calcium copper silver arsenide Ca₂Cu₃AgAs₄ (P-4m2, no. 115); DFT (r2SCAN); mean ε2 over 800–2500 nm (interband only, no Drude term) 19
Y-Pd-Pt-In compound Y₃Pd₂PtIn₃ (P-62m, no. 189); DFT (r2SCAN); ωp 3.67 eV; rms Fermi velocity ⟨v_F²⟩^(1/2) 3.42 ×10⁵ m/s; ρλ 15.3 ×10⁻¹⁶ Ω m²; ωp,min 2.96 eV; maximum plasma frequency 4.80 eV; product of bulk resistivity and mean free path (ρ0λ) along the optimal axis 9.32 ×10⁻¹⁶ Ω m²
copper nickel selenide Cu₂Ni₃Se₈ (C2/m, no. 12); DFT (r2SCAN); CIELAB lightness L* 81; CIE a* -1; CIE b* 5; chroma in the CIE L*a*b* colour space 5
sodium cobalt indium fluoride NaCoInF₆ (P-31c, no. 163); hybrid DFT (HSE06); calculated min. direct gap 4.42 eV